Simulation summary

the SiO₂ (110) surface [C222₁, #20] (12.9 Å film) was studied in HSE06@PBE, where its theoretical electronic band gap equals 4.2 eV. Experimentally, bulk SiO2 (quartz, P3121) has a band gap of 9.0 eV (approximate). MnFeO3 [R3c] was studied in CHGNet 0.3.0 (machine-learned potential) (remark: not the ground state), where its mean atomic volume equals 11 Å^3/atom. the ordered PbTe₀.₅S₀.₅ (11-20) surface [R-3m, #166] (4.4 Å film) was studied in HSE06, where its theoretical minimum direct energy gap equals 2.273 eV. Within LDA, the (101) surface of Zr2Rh [I4/mcm] (10.5 Å film) (remark: doubtful: it includes the strain energy of another functional's geometry) is found to have a γ_surf of 2.0 J/m^2. bcc Fe [Im-3m] was studied in WC, where its electronic density of states near the Fermi level (within about 0.2 eV) equals 0.973 states/eV per atom, its mean carrier speed at the Fermi energy equals 3.979 10⁵ m/s, its spin polarization around the Fermi energy equals 46.47 % and its maximum local spin moment equals 2.232 μB. When it is measured, the ordered moment is 2.18 μB (for Fe, net of 3d and 4s parts, neutron diffraction). Within revPBE+D3(BJ), the InBAs₂ (11-20) surface [R3m, #160] (3.8 Å film) is found to have an ionization energy of 5.1 eV. The (10-10) surface of TiTaC2 [R-3m] (5.4 Å film) was studied in LDA, where its work function Φ equals 4.1 eV. In substituting for Pb (8-fold site) in Ni3Pb2S2 [R-3m] (1 in 8) was studied in PET-MAD-S 1.6 (machine-learned potential), where its substitution energy equals -0.3 eV. Within PBE, the Cr₂VTe₄ (001) surface [C2/m, #12] (12.3 Å film) is found to have a theoretical electronic band gap of 0.0 eV. Within LAK, the rock-salt CaTe (110) surface [Fm-3m, #225] (11.1 Å film) is found to have an ionization energy of 4.4 eV. Within PBE, substitutional Nb on the Hf site (Nb_Hf) in a sheet of HfNCl (1 in 8) (remark: doubtful) is found to have a work function Φ of 4.4 eV. Within PET-OMat-S (machine-learned potential), a neutral Nb antisite on the Ta site (Nb_Ta) in Ta₂NbSi₆ [C222, #21] (36-atom cell, from the pure elements) is found to have an E_form of -0.2 eV. The (100) surface of InGa2Sb3 [I-4m2] (4.4 Å film) was studied in PBEsol, where its ionization energy equals 4.7 eV. Within PBEsol, Zr₄CN₃ [C2/m, #12] is found to have a lattice parameter a of 12.24 Å, a lattice parameter b of 3.189 Å, a unit-cell parameter c of 5.519 Å, a calculated density of 7.231 g/cm3, an average distance from each atom to its closest neighbor of 2.275 Å and an angle β between the conventional lattice vectors a and c of 116.7 °. Substitutional Mg on the In site (Mg_In) in Sc₂InN₃ [P-3m1, #164] (under +3% of biaxial strain in the (0001) plane ({111} on the underlying cubic axes), 1 in 4) was studied in r2SCAN (remark: doubtful: it includes the strain energy of another functional's geometry), where its substitution energy equals -0.9 eV. Within HSE06@PBE, InGa₄P₃As₂ [Cm, #8] is found to have a theoretical maximum gap around the Fermi energy of 0.805 eV and a theoretical energy of the lowest unoccupied state relative to the highest occupied state of 0.805 eV. Within r2SCAN, the (11-20) surface of AgInTe2 [R-3m] (8.4 Å film) (remark: doubtful: it includes the strain energy of another functional's geometry) is found to have a γ_surf of 0.4 J/m^2. Al₂In₄SbAs₄P [P1, #1] was studied in SevenNet-0 (machine-learned potential), where its polycrystalline longitudinal elastic wave velocity v_l equals 3.989 km s⁻¹, its polycrystalline shear wave velocity equals 2.048 km s⁻¹ and its θ_D from elastic constants equals 225.2 K. Within MACE-MPA-0 (machine-learned potential), a neutral Ga vacancy in GaAl3N4 [C222] (under -2.4% of biaxial strain in the (110) plane ({100} on the underlying cubic axes), 32-atom cell, from the pure elements) is found to have an E_form of 7.0 eV. Within r²SCAN+rVV10, Hf2GeN2O3 [Cmc21] is found to have a mean atomic volume of 13 Å^3/atom. Within rev-vdW-DF2, Zn₂SiO₄ phase II is found to have a theoretical maximum gap around the Fermi energy of 2.582 eV and a theoretical energy of the lowest unoccupied state relative to the highest occupied state of 2.582 eV. In the lab, Zn2SiO4 (willemite, R-3) shows a band gap of 5.4 eV. The (10-10) surface of Ag2Ga [P-62m] (13.6 Å film) was studied in PBE, where its γ_surf equals 0.7 J/m^2. AgAu [P4/mmm, #123] was studied in PET-OMAD-S (machine-learned potential), where its mean atomic volume equals 17 Å^3/atom. Ba₃SrAg₈As₈ [I4/mmm, #139] was studied in r2SCAN (remark: doubtful: it includes the strain energy of another functional's geometry), where its formation energy referenced to the I4/mmm phases of BaAg₂As₂ and SrAg₂As₂ equals 3.585 meV per atom. Within r²SCAN0, substitutional Ge on the P site (Ge_P) in AlPS₄ [I-4, #82] (20% Ge) (remark: doubtful) is found to have a net μ_spin per cell of 0.500 μB and a maximum local spin moment of 0.074 μB. Within PBEsol, the hcp Cu (10-11) surface (7.9 Å film) is found to have an electronic density of states near the Fermi level (within about 0.2 eV) of 0.325 states/eV per atom. Within optB88-vdW, a sheet of 3R-MoS₂ (2 layers) (remark: doubtful) is found to have an electron affinity (EA) of 4.5 eV. Experiment gives MoS2 (P63/mmc) an electron affinity of 4 eV. A neutral Cd vacancy in MgCd2ZnS2O2 [Amm2] (32-atom cell) was studied in PBE, where its largest atomic shift in the host crystal equals 0.802 Å. the SnCSi₆ (11-20) surface [R3m, #160] (7.5 Å film) was studied in r²SCAN+rVV10, where its electronic density of states near the Fermi level (within about 0.2 eV) equals 0.196 states/eV per atom. Within PBE, substitutional Co on the Ni site (Co_Ni) in Fe₂PtNi [P4/mmm, #123] (25% Co) is found to have an electronic density of states near the Fermi level (within about 0.4 eV) of 0.845 states/eV per atom, a spin polarization around the Fermi energy of -30.07 %, a net μ_spin per cell of 26.14 μB and a maximum local spin moment of 2.691 μB. A sheet of GeSSe [P3m1, #156] (2 layers) was studied in PBEsol+D3(BJ), where its cleavage energy E_cl equals 0.6 J/m^2. Within RPBE, HfMoO₅ [Pm, #6] is found to have a mean atomic volume of 14 Å^3/atom.